At the PBEsol ΔSCF on r²SCAN+rVV10 geometries level, a surface Co atom (bonded to 9 Co, and to O of the adsorbate; 0.2 Å above the adsorbate-free surface's top heavy atom) beside intact adsorbed MeOH on uncovered (0001) face of cobalt (coverage = 1.19/nm2) (remark: about the mean of a spin-split line) shows a Co 2p3/2 relative binding energy (substrate line set to zero) of -0.13 eV.
At the RPBE ΔSCF on r²SCAN+rVV10 geometries level, a surface Co atom (bonded to 7 Si, and to Si of the adsorbate; 0.4 Å below the adsorbate-free surface's top heavy atom) beside intact adsorbed SiH2(NEt2)2 on clean Si-Co-Si trilayer-terminated CoSi2(111) (coverage = 0.91/nm2) (remark: its lab check passed, but had no case like this; partly dissociated, with a bond stretched by over 18%; at best metastable, as a reacted form is lower) shows a Co 2p3/2 relative binding energy (substrate line set to zero) of 0.08 eV.